## NbO(PO4) (space group Imm2), temperature: 600
Boltzmann equation in r2SCAN results
average κ_L (r2SCAN, 600 K): 4.6 W/(m K)
lattice thermal conductivity along the least conductive direction at 600 K (BTE, r2SCAN): 3.83 W/(m K)
r2SCAN Boltzmann-transport lattice thermal conductivity anisotropy (highest/lowest direction) at 600 K: 1.34
mean relative spectral width of the phonon modes at 600 K from Boltzmann transport theory at the r²SCAN level: 3.1 %
relative coherence contribution to the lattice thermal conductivity at 600 K (BTE, r2SCAN): 8 %